{"formula": "Ba2GaNbO6", "sg": "Fm-3m", "xc": "r2SCAN meta-GGA", "K0 [GPa]": 169}
{"formula": "Ca2Zr7O16", "sg": "R-3", "xc": "r²SCAN, of the electrons alone, at long wavelengths", "linear birefringence": 0.029, "refractive index": 2.116}